r2SCAN+rVV10 gives NH4CdPO4·H2O in Pnma, no. 62 a n(P 3p) per atom summed over filled states of 1.1, an occupied P 3p band center relative to the valence band maximum of -4.63 eV, a n(O 2p) per atom summed over filled states of 5.1 and an occupied O 2p band center relative to the valence band maximum of -2.86 eV.

r²SCAN predicts that HfFeSi2 in Immm, no. 71 has a n(Hf 5d) per atom summed over filled states of 3.4, an occupied Hf 5d band centre relative to E_F of -3.15 eV, a n(Fe 3d) per atom summed over filled states of 7.0, an occupied Fe 3d band centre relative to E_F of -2.52 eV, a n(Si 3p) per atom summed over filled states of 2.9 and an occupied Si 3p band centre relative to E_F of -4.27 eV.

r2SCAN+rVV10 gives C17H16Cl2FePdS2 in P-1, no. 2 a n(Fe 3d) per atom summed over filled states of 6.7, an occupied Fe 3d band center relative to the valence band maximum of -0.63 eV, a n(Pd 4d) per atom summed over filled states of 8.9, an occupied Pd 4d band center relative to the valence band maximum of -2.33 eV, a n(C 2p) per atom summed over filled states of 3.1 and a n(H 1s) per atom summed over filled states of 0.7.

r2SCAN+rVV10 gives C18H3BF12 in Aea2 a n(C 2p) per atom summed over filled states of 2.5, an occupied C 2p band center relative to the valence band maximum of -5.48 eV, a n(H 1s) per atom summed over filled states of 0.7, an occupied H 1s band center relative to the valence band maximum of -6.38 eV, a n(B 2p) per atom summed over filled states of 1.8 and an occupied B 2p band center relative to the valence band maximum of -4.30 eV.

r²SCAN predicts that YBe2B4O8(BO3) in Pna21 has a n(Y 4d) per atom summed over filled states of 1.0, an occupied Y 4d band center relative to the valence band maximum of -2.89 eV, a n(B 2p) per atom summed over filled states of 1.1, an occupied B 2p band center relative to the valence band maximum of -4.84 eV, a n(O 2p) per atom summed over filled states of 4.9 and an occupied O 2p band center relative to the valence band maximum of -2.99 eV.

r²SCAN predicts that Ag3P11 in Cm, no. 8 has a n(Ag 4d) per atom summed over filled states of 9.8, an occupied Ag 4d band center relative to the valence band maximum of -4.59 eV, a n(P 3p) per atom summed over filled states of 3.5 and an occupied P 3p band center relative to the valence band maximum of -4.71 eV.

r²SCAN predicts that In7Ga in Fm-3m, no. 225 has a n(Ga 4p) per atom summed over filled states of 1.7 and an occupied Ga 4p band centre relative to E_F of -3.33 eV.

r²SCAN predicts that Co3S4 in C2/m, no. 12 has a n(Co 3d) per atom summed over filled states of 7.6, an occupied Co 3d band center relative to the valence band maximum of -2.42 eV, a n(S 3p) per atom summed over filled states of 4.6 and an occupied S 3p band center relative to the valence band maximum of -4.34 eV.